DFT results

Crystal & Symmetry & System & Method & Remark & Result \\
\hline
cubic CuZn3Te4 & P-43m & - & MACE-MPA-0 (machine-learned potential) & without LO-TO splitting & maximum zone-center phonon frequency (no LO-TO splitting) 165 cm-1 \\
cubic YCu5 & F-43m & - & DFT (r2SCAN) & - & DOS near E_F (about ±0.2 eV) 0.563 states/eV per atom; direction-averaged Drude plasma frequency 3.330 eV; bulk resistivity × MFP, directional mean 17.06 10⁻¹⁶ Ω m² \\
rhombohedral Ga3Al2PAs4 & R3m & -1.6% [11-20] uniaxial strain & DFT (r2SCAN) & - & frequency of the lowest Γ-point optical mode (negative values denote imaginary frequencies) 48.44 cm-1 \\
Cs2KLaI6 & Fm-3m & - & DFT (r2SCAN) & - & maximum zone-centre phonon frequency ω_max of the modelled cell 147.4 cm-1 \\
orthorhombic La2YTi & Pmmm & using the La2YSc cell parameters & hybrid DFT (HSE06) & - & DOS near E_F (about ±0.2 eV) 0.784 states/eV per atom \\
monoclinic BaCu2SnS2Se2 & C2 & - & DFT (LDA) & doubtful: it includes the strain energy of another functional's geometry & ΔE_f -0.78 eV/atom \\
tetragonal LaZnSi & I4_1md & - & N12 & - & DOS near E_F (about ±0.2 eV) 0.730 states/eV per atom \\
rhombohedral Zn2ScIn3O8 & R-3m & - & r2SCAN+D3(BJ)-ATM & - & m_h* (harmonic average over directions) 1.308 m_e \\
orthorhombic Nb2TaMo3 & Cmm2 & - & PET-OMAD-S (machine-learned potential) & - & V/N 16.4 Å³ per atom \\
Rb2KTlI4 & P2/m & - & HLE16 & - & mean electronic dielectric constant ε_∞ 2.544; n_avg (long-wavelength limit, mean over directions) 1.595 \\
orthorhombic RbCu2VS4 & Ama2 & shear strain of +4.5% between the [100] and [010] directions & hybrid DFT (HSE06) & - & frequency of the lowest Γ-point optical mode (negative values denote imaginary frequencies) 39.76 cm-1 \\
TaMo2N3 & R32 & - & PET-OMat-S (machine-learned potential) & without LO-TO splitting & maximum zone-center phonon frequency (no LO-TO splitting) 559 cm-1 \\
trigonal Ti3STe5 & P3m1 & using the Hf3STe5 cell parameters & vdW-DF & - & DOS near E_F (about ±0.2 eV) 0.547 states/eV per atom \\
MoRuRhSi & I4/mmm & - & DFT-PBEsol & - & DOS near E_F (about ±0.4 eV) 0.425 states/eV per atom; modulus of rigidity (Hill average) 157.1 GPa; VRH-averaged elastic modulus E 399.0 GPa; maximum zone-centre phonon frequency ω_max of the modelled cell 384.6 cm-1; Voigt-Reuss-Hill Poisson ratio ν_VRH 0.270; aggregate compressional wave velocity V_P 6.976 km s⁻¹ \\
rhombohedral Mg2CdZn2O5 & R-3m & +1.5% [1-100] uniaxial strain & hybrid DFT (HSE06) & - & theoretical E_g^dir 3.121 eV \\
tetragonal Gd3ZrO & P-4m2 & -4.5% [001] uniaxial strain & LDA+U & - & DOS near E_F (about ±0.4 eV) 0.914 states/eV per atom; maximum local spin moment 6.990 μB \\